{"formula": "HgCd2S2Se", "sg": "R3m", "case": "on the lattice of HgMg2S2Se", "xc": "PET-OMAD-S (machine-learned potential)", "frequency of the lowest Γ-point optical mode (negative values denote imaginary frequencies) [1/cm]": 17.85}
{"formula": "PtSiP2", "sg": "P-4m2, no. 115", "xc": "PBEsol", "frequency of the lowest Γ-point optical mode (negative values denote imaginary frequencies) [1/cm]": 121.1}
{"formula": "Na2Ge2O5", "sg": "C2/m, no. 12", "xc": "MACE-MPA-0 (machine-learned potential)", "frequency of the lowest Γ-point optical mode (negative values denote imaginary frequencies) [1/cm]": -115.5}
{"formula": "V2Co3", "sg": "I4/mmm, no. 139", "xc": "PET-OMat-S (machine-learned potential)", "frequency of the lowest Γ-point optical mode (negative values denote imaginary frequencies) [1/cm]": 96.35}
{"formula": "GePb2Te3", "sg": "P-3m1", "case": "at 6 GPa", "xc": "r2SCAN", "frequency of the lowest Γ-point optical mode (negative values denote imaginary frequencies) [1/cm]": 49.98}
{"formula": "NaCdPO4", "sg": "I-4, no. 82", "case": "-3% biaxial strain in the (100) plane", "xc": "r2SCAN", "frequency of the lowest Γ-point optical mode (negative values denote imaginary frequencies) [1/cm]": 95.41, "mean electronic dielectric constant ε_∞": 2.485, "n_∞ (orientational average)": 1.576}
{"formula": "rock-salt CdS", "case": "+1% biaxial strain in the (110) plane", "xc": "MACE-MPA-0 (machine-learned potential)", "frequency of the lowest Γ-point optical mode (negative values denote imaginary frequencies) [1/cm]": 99.42}
{"formula": "Hf2GaZn3", "sg": "R-3m, no. 166", "xc": "PET-OMAD-S (machine-learned potential)", "frequency of the lowest Γ-point optical mode (negative values denote imaginary frequencies) [1/cm]": 99.88}
{"formula": "chalcopyrite AgGaS2", "case": "-1.5% biaxial strain in the (110) plane", "xc": "PBEsol", "frequency of the lowest Γ-point optical mode (negative values denote imaginary frequencies) [1/cm]": 29.19}
{"formula": "L12-ordered CoPt3", "case": "+3% biaxial strain in the (001) plane", "xc": "r2SCAN", "frequency of the lowest Γ-point optical mode (negative values denote imaginary frequencies) [1/cm]": 93.02}
{"formula": "BP", "sg": "P-6m2, no. 187", "xc": "r²SCAN+rVV10", "frequency of the lowest Γ-point optical mode (negative values denote imaginary frequencies) [1/cm]": 40.51}
{"formula": "In2Al3As5", "sg": "I-4m2, no. 119", "case": "at 2 GPa", "xc": "r2SCAN", "frequency of the lowest Γ-point optical mode (negative values denote imaginary frequencies) [1/cm]": 49.63}
{"formula": "VInSbF6", "sg": "P3, no. 143", "case": "-1% biaxial strain in the (0001) plane", "xc": "r²SCAN+rVV10", "frequency of the lowest Γ-point optical mode (negative values denote imaginary frequencies) [1/cm]": 78.07}
{"formula": "α′-Ag3In", "sg": "Pm-3m, no. 221", "case": "+5.4% shear strain between [110] and [001]", "xc": "HSE06", "frequency of the lowest Γ-point optical mode (negative values denote imaginary frequencies) [1/cm]": 86.18}
{"formula": "BaMgAg2In", "sg": "I-4m2", "xc": "PBEsol", "frequency of the lowest Γ-point optical mode (negative values denote imaginary frequencies) [1/cm]": 71.14, "300 K lattice-scattering resistivity in the basal plane [μΩ·cm]": 16.12, "300 K lattice-scattering resistivity along c [μΩ·cm]": 29.67, "e-ph coupling constant": 0.360, "mean free path l_e of conduction electrons at 300 K [nm]": 8.415}
{"formula": "CaLaSi2", "sg": "Pmc2_1, no. 26", "xc": "MACE-MPA-0 (machine-learned potential)", "frequency of the lowest Γ-point optical mode (negative values denote imaginary frequencies) [1/cm]": 84.38}
{"formula": "ZrSe3", "sg": "P2_1/m, no. 11", "xc": "r²SCAN+D3(BJ)", "frequency of the lowest Γ-point optical mode (negative values denote imaginary frequencies) [1/cm]": 48.51}
{"formula": "Au2HgGeTe4", "sg": "I-42m, no. 121", "case": "-0.5% uniaxial strain along [100]", "xc": "PBEsol", "frequency of the lowest Γ-point optical mode (negative values denote imaginary frequencies) [1/cm]": 18.49}
{"formula": "CuHg2InSe4", "sg": "I-4", "case": "+0.5% biaxial strain in the (001) plane", "xc": "SevenNet-0 (machine-learned potential)", "frequency of the lowest Γ-point optical mode (negative values denote imaginary frequencies) [1/cm]": 25.22}
{"formula": "In3NAs2", "sg": "P3m1, no. 156", "xc": "r2SCAN", "frequency of the lowest Γ-point optical mode (negative values denote imaginary frequencies) [1/cm]": 28.21}
{"formula": "Ba2ScO3F", "sg": "P4/nmm, no. 129", "xc": "PBEsol", "frequency of the lowest Γ-point optical mode (negative values denote imaginary frequencies) [1/cm]": 45.20, "mean electronic dielectric constant ε_∞": 3.946, "mean κ_lat (T = 300 K) [W/(m K)]": 2.845, "κ_lat ⊥ c at 300 K [W/(m K)]": 3.462, "c-axis phonon thermal conductivity κ_ph at T = 300 K [W/(m K)]": 1.611, "κ_l,avg (300 K, no isotope scattering) [W/(m K)]": 2.847}
{"formula": "CuSn2", "sg": "I4/mcm, no. 140", "xc": "HSE06", "frequency of the lowest Γ-point optical mode (negative values denote imaginary frequencies) [1/cm]": 67.75}
{"formula": "CdZn2Te3", "sg": "P31m, no. 157", "xc": "Stillinger-Weber (force field)", "frequency of the lowest Γ-point optical mode (negative values denote imaginary frequencies) [1/cm]": 56.21}
{"formula": "AlZr3Ti2", "sg": "P4/mmm", "xc": "PET-OMat-S (machine-learned potential)", "frequency of the lowest Γ-point optical mode (negative values denote imaginary frequencies) [1/cm]": 80.20}
{"formula": "NbTaSi2C4", "sg": "P3m1, no. 156", "case": "-2.4% uniaxial strain along [11-20]", "xc": "r2SCAN", "frequency of the lowest Γ-point optical mode (negative values denote imaginary frequencies) [1/cm]": 78.12}
{"formula": "Ti3W2", "sg": "R-3m", "xc": "SevenNet-0 (machine-learned potential)", "frequency of the lowest Γ-point optical mode (negative values denote imaginary frequencies) [1/cm]": 62.57}
{"formula": "SrZn2PtGe", "sg": "I4mm, no. 107", "xc": "PBEsol", "frequency of the lowest Γ-point optical mode (negative values denote imaginary frequencies) [1/cm]": 65.52, "300 K lattice-scattering resistivity in the basal plane [μΩ·cm]": 24.27, "300 K lattice-scattering resistivity along c [μΩ·cm]": 14.87, "e-ph coupling constant": 0.425, "mean free path l_e of conduction electrons at 300 K [nm]": 8.781}
{"formula": "B2NP", "sg": "R3m", "xc": "HSE06", "frequency of the lowest Γ-point optical mode (negative values denote imaginary frequencies) [1/cm]": 201.8}
{"formula": "Cs3NbO4", "sg": "Imm2, no. 44", "xc": "r2SCAN", "frequency of the lowest Γ-point optical mode (negative values denote imaginary frequencies) [1/cm]": -40.86}
{"formula": "B2 CoGa", "case": "+2% uniaxial strain along [001]", "xc": "PBEsol", "frequency of the lowest Γ-point optical mode (negative values denote imaginary frequencies) [1/cm]": 239.7}
{"formula": "ScAgZnAl", "sg": "F-43m, no. 216", "xc": "PBEsol+SOC", "frequency of the lowest Γ-point optical mode (negative values denote imaginary frequencies) [1/cm]": 121.0}
{"formula": "Mo2Mn3Si", "sg": "R-3m, no. 166", "case": "on the lattice of Nb2Mn3Si", "xc": "PBEsol", "frequency of the lowest Γ-point optical mode (negative values denote imaginary frequencies) [1/cm]": 125.2}